Calculated properties

r2SCAN+D3(BJ) run on NbP2 in C2/m, +1% biaxial strain in the (001) plane, other dimensions held finished: strain energy = 3.865 meV atom⁻¹, average in-plane stress (σxx + σyy)/2 (tensile > 0) = 3.806 GPa
r²SCAN run on Ba2CuTeO6 in I4/mmm (remark: without LO-TO splitting) finished: ω_max(Γ) = 691 1/cm
HISS run on Pd5Tl in Cmmm finished: calculated E_gap = 0.00 eV
r²SCAN run on Co5Nb in Cmmm finished: enthalpy of formation = 0.01 eV/atom
LDA+U run on LaCu2Ge2 in I4/mmm finished: DOS within ~0.2 eV of EF = 0.281 states/eV per atom
r²SCAN run on Cu2MgSr in R-3m finished: enthalpy of formation = -0.05 eV/atom
PBEsol run on Cr4V3W5 in Imm2 finished: enthalpy of formation = -0.03 eV/atom
LDA run on InGa3As2Sb2 in R3m finished: enthalpy of formation = -0.19 eV/atom